{"formula": "atomic Zr adsorbed on Al-terminated D023-ZrAl3(110)", "xc": "r2SCAN+rVV10//rev-vdW-DF2", "remark": "the same calculation in rev-vdW-DF2 missed its lab check", "formation energy (against Zr(s)) [eV]": 0.43}
{"formula": "gaseous PMe2(NiPr2)", "case": "name: (diisopropylamino)dimethylphosphine", "xc": "G0W0@ωB97X-D3(BJ)//ωB97X-D3(BJ)", "remark": "not checked against measurements", "binding energy of occupied level 18 (counted from the highest, with levels of like energy grouped) [eV]": 22.2, "binding energy of occupied level 19 (counted from the highest, with levels of like energy grouped) [eV]": 22.9, "binding energy of occupied level 20 (counted from the highest, with levels of like energy grouped) [eV]": 23.8, "binding energy of occupied level 21 (counted from the highest, with levels of like energy grouped) [eV]": 24.9, "binding energy of occupied level 22 (counted from the highest, with levels of like energy grouped) [eV]": 27.9}